Computed values

r2SCAN+D3(BJ)-ATM gives Ti3CuAl2(001) in P2/m, no. 10 (6.8 Å thin film) a surface formation energy of 2.13 J/m2.

HSE06 gives a B substitutional on Be in BeCdSe2 in Pmn21, no. 31 (on 1 of 8 sublattice sites) a substitution energy E_sub of 4.11 eV.

r²SCAN predicts that a Cu substitutional on Zn in Zn2SiO5 in Cm, no. 8 (on 1 of 8 sublattice sites) has a substitution energy E_sub of 2.39 eV.

r2SCAN+D3(BJ) gives a neutral S vacancy (3-fold site) in AlPS4 in C2/m (48-atom cell) (remark: doubtful: a label or description may not fit the structure that was computed) a mean radial displacement of the defect's first coordination shell (positive outward) of -0.400 Å.